Calculated properties

| formula | symmetry | system | theory | average volume per atom [Å³ per atom] |
|---|---|---|---|---|
| GaSnSbO6 | P312 | - | r²SCAN | 11.0 |
| Ac3GaO6 | R-3, no. 148 | no spin | r²SCAN | 17.1 |